{"compound": "Al(CH3)2* + CuCl* → Al(CH3)2Cl* + Cu* over Al/Cu-terminated η2-CuAl(001), axes labelled so that b < c < a", "method": "rev-vdW-DF2", "dTS(Cu-Cl), breaking bond [Å]": 2.57, "Al-Cl bond length in the transition state (forming bond) [Å]": 3.17, "rigid-slab imaginary frequency at the first-order saddle point, given as a positive number [cm^-1]": 32, "net Bader charge of the adsorbate at the transition state [e]": -0.48, "ΔE_ZPE‡ for the forward reaction [eV]": -0.01}